DFT results

bismuth(III) selenide, sheet
functional: HSE06@PBE
conduction band minimum below the vacuum level: 4.9 eV

Pt3B in No. 62
functional: DFT (r2SCAN)
average volume per atom: 13 Å³/atom

PbSiCl6 in No. 149, +2.25% [11-20]/[0001] shear strain
functional: PBEsol+D3
remark: doubtful
electron effective mass: 1.60 m₀

HfZr in No. 221
functional: DFT (r2SCAN)
average volume per atom: 22 Å³/atom

K3Au3Sb2 in No. 166, under uniaxial strain of +1.5% in the [0001] direction, other dimensions fixed
functional: DFT (PBE)
energy difference ΔE with respect to the unstrained lattice: 0.818 meV atom⁻¹
σ_uniaxial (tensile > 0): 0.554 GPa

Ga4Al2P3As3 in No. 156, [11-20] axis strained uniaxially by +0.5%
functional: HSE06@PBE
calculated bandgap energy: 1.6 eV

ZrMoN2 in No. 187, +1% equibiaxial strain in (0001)
functional: DFT-LDA
average volume per atom: 11 Å³/atom

Sc2Bi2AsCl in No. 156, using the Lu2Bi2AsCl cell parameters
functional: DFT-LDA
density of states N(E) averaged over approximately EF ± 0.4 eV: 0.758 states/eV per atom

CdPtCl6 in No. 148
functional: PW91
calculated smallest valence-to-conduction band gap at the same k-point: 1.480 eV

Cd2SSe in No. 31
functional: DFT (r2SCAN)
average volume per atom: 27 Å³/atom

NbTi3O8 in No. 71, -1.5% equibiaxial strain in (001)
functional: DFT (PBEsol)
energy difference ΔE with respect to the unstrained lattice: 9.555 meV atom⁻¹
average in-plane stress (σxx + σyy)/2 (tensile > 0): -9.477 GPa

Zn4SnSiO8 in No. 82, -1% equibiaxial strain in (110)
functional: rigid-ion Morse (force field)
softest optical mode frequency at q = 0 (negative if unstable): 92.02 1/cm